First-principles data

compound; case; method; remark; adsorption energy (negative if bound) [eV]; change in adsorption energy from the clean surface (positive if weaker) [eV]
HCOOH adsorbed on C2H5-precovered Ru(0001) with 4.9 C2H5 per nm²; 1.02 nm² cell; optB88-vdW//rev-vdW-DF2; "the same calculation in rev-vdW-DF2 missed its lab check on clean surfaces; the layer has a lower arrangement that the search missed; the search may have missed a lower arrangement of the layer"; -0.73; 0.13